Simulation summary

When orthorhombic Hf₃TaSiGe (Ama2, no. 40) is calculated with PET-OMat-S (machine-learned potential), the K0 is 148 GPa.

When hexagonal NbAuGa (P-6m2, no. 187) is calculated with r²SCAN, the K0 is 173 GPa.

We ran HSE06 on cubic Mo₃Zn (Pm-3n, no. 223) and found that its K0 is 246 GPa.

When orthorhombic ordered InP₀.₄Sb₀.₆ (Imm2, no. 44) is calculated with PET-OMAD-S (machine-learned potential), the K0 is 48 GPa.

When hexagonal Mn₅Co (P-62m, no. 189) is calculated with PBEsol, the K0 is 313 GPa.

When tetragonal TiVF₆ (I4/mmm, no. 139) is calculated with PET-OMat-S (machine-learned potential), the K0 is 78 GPa.

We ran PET-OMat-S (machine-learned potential) on tetragonal PdCoIn₄ (P4/mmm, no. 123) and found that its K0 is 78 GPa.

When trigonal Ag₂TcF₆ (P-3m1, no. 164) is calculated with PET-MAD-S 1.6 (machine-learned potential), the K0 is 60 GPa.

We ran SevenNet-l3i5+D3(BJ) (machine-learned potential) on monoclinic YInN₂ (C2/m, no. 12) and found that its K0 is 160 GPa.

When orthorhombic RhNiPd₄ (Amm2, no. 38) is calculated with PET-OMat-S (machine-learned potential), the K0 is 171 GPa.

When tetragonal CaYFe₂O₅ (P4/mmm, no. 123) is calculated with PET-OMat-S (machine-learned potential), the K0 is 122 GPa.

We ran r²SCAN on V5Mo4 (P-3m1) and found that its K0 is 228 GPa.

We ran PBEsol on InAlB2As4 (I-42m) and found that its K0 is 89 GPa.

When tetragonal Li₄MnPd₅ (P4/mmm, no. 123) is calculated with SevenNet-l3i5 (machine-learned potential) (remark: not the ground state), the K0 is 86 GPa.

We ran HSE06 on ZrPdGe (P63mc) and found that its K0 is 147 GPa.

When Zr2Sn (P63/mmc) is calculated with PET-MAD-S 1.6 (machine-learned potential), the K0 is 106 GPa.

We ran PET-OMat-S+D3(BJ) (machine-learned potential) on trigonal Hf₃Pt₂NiGe₃ (P3m1, no. 156) and found that its K0 is 152 GPa.

When LiNiGa6 (P4/mmm) is calculated with HSE06, the K0 is 68 GPa.

We ran rVV10 on trigonal TiZrTaSe₆ (P3m1, no. 156) and found that its K0 is 38 GPa.

We ran EAM (force field) on Fe2CoPt (I4/mmm) and found that its K0 is 176 GPa.

We ran PET-OMAD-S (machine-learned potential) on rhombohedral CdGa₄P₄Se (R3m, no. 160) and found that its K0 is 72 GPa.

We ran PBEsol on rhombohedral CdAlSbSe (R3m, no. 160) and found that its K0 is 52 GPa.

We ran PBEsol on cubic Ba₃SnO₅ (P-43m, no. 215) (remark: doubtful: the cell is unstable against strain in DFT) and found that its K0 is 72 GPa.

We ran PBEsol on Pd4Cd3Al (I4/mmm) (remark: doubtful) and found that its K0 is 144 GPa.

We ran rVV10 on triclinic C₁₄H₁₀Sb₄ (P-1, no. 2) (remark: doubtful: the k-mesh, or the interpolation on it, may be too coarse) and found that its K0 is 19 GPa.

We ran HSE06 on tetragonal TiFeN (P4/nmm, no. 129) and found that its K0 is 214 GPa.

We ran PET-OMat-S (machine-learned potential) on tetragonal CrFe₅Si₂ (I4/mmm, no. 139) and found that its K0 is 179 GPa.

We ran r²SCAN on tetragonal Pt₂Ag₃ (I4/mmm, no. 139) and found that its K0 is 156 GPa.

When Pb2LaNbO6 (C2/m) is calculated with MACE-MPA-0 (machine-learned potential), the K0 is 97 GPa.

We ran SevenNet-0 (machine-learned potential) on Cd5Zn2Se7 (R3m) and found that its K0 is 47 GPa.

When C6N4 (P-43m) is calculated with r2SCAN+D3(BJ), the K0 is 339 GPa.

When Ta2Au (C2/m) (on the lattice of V2Au) is calculated with PBEsol, the K0 is 432 GPa.